According to DD-r2SCANH with spin-orbit coupling, Zn3CdSe4 (space group P-43m) has an excess of the smallest direct bandgap over the fundamental bandgap at the DD-r2SCANH level of 0.00 eV.

At the DD-r2SCANH level, NdBrF2 (space group P2_1/m) (remark: 4f levels left out) shows an excess of the smallest direct bandgap over the fundamental bandgap at the DD-r2SCANH level of 0.00 eV.

According to DD-r2SCANH with spin-orbit coupling, ScBi3O6 (space group R-3) has an excess of the smallest direct bandgap over the fundamental bandgap at the DD-r2SCANH level of 0.00 eV.

According to DD-r2SCANH with spin-orbit coupling, In2HgSe3 (space group Pmma) has an excess of the smallest direct bandgap over the fundamental bandgap at the DD-r2SCANH level of 0.01 eV.

At the DD-r2SCANH with spin-orbit coupling level, SnTeS (space group P2_1/c) shows an excess of the smallest direct bandgap over the fundamental bandgap at the DD-r2SCANH level of 0.23 eV.

According to DD-r2SCANH with spin-orbit coupling, Li3TaO4 (space group P2/c) has an excess of the smallest direct bandgap over the fundamental bandgap at the DD-r2SCANH level of 0.10 eV.

According to DD-r2SCANH with spin-orbit coupling, Nb3SI3Br4 (space group P3m1) has an excess of the smallest direct bandgap over the fundamental bandgap at the DD-r2SCANH level of 0.00 eV.

According to DD-r2SCANH with spin-orbit coupling, ZnBeSi2N4 (space group Pc) has an excess of the smallest direct bandgap over the fundamental bandgap at the DD-r2SCANH level of 0.09 eV.

According to DD-r2SCANH with spin-orbit coupling, Bi2W3O16Te2 (space group C2/c) has an excess of the smallest direct bandgap over the fundamental bandgap at the DD-r2SCANH level of 0.05 eV.

At the DD-r2SCANH level, orthorhombic perovskite GaPrO3 (remark: 4f levels left out) shows an excess of the smallest direct bandgap over the fundamental bandgap at the DD-r2SCANH level of 0.04 eV.

At the DD-r2SCANH with spin-orbit coupling level, InZnPS (space group R3m) shows an excess of the smallest direct bandgap over the fundamental bandgap at the DD-r2SCANH level of 0.00 eV.

At the DD-r2SCANH with spin-orbit coupling level, Zr2Lu2O7 (space group C2/m) shows an excess of the smallest direct bandgap over the fundamental bandgap at the DD-r2SCANH level of 0.12 eV.

At the DD-r2SCANH with spin-orbit coupling level, TiLa2O5 (space group Pnma) shows an excess of the smallest direct bandgap over the fundamental bandgap at the DD-r2SCANH level of 0.14 eV.

According to DD-r2SCANH with spin-orbit coupling, HfTeO5 (space group C2/c) has an excess of the smallest direct bandgap over the fundamental bandgap at the DD-r2SCANH level of 0.20 eV.

At the DD-r2SCANH level, Na2KBN2 (space group I4/mmm) shows an excess of the smallest direct bandgap over the fundamental bandgap at the DD-r2SCANH level of 0.43 eV.

At the DD-r2SCANH with spin-orbit coupling level, W2CuLaO8 (space group P-1) shows an excess of the smallest direct bandgap over the fundamental bandgap at the DD-r2SCANH level of 0.04 eV.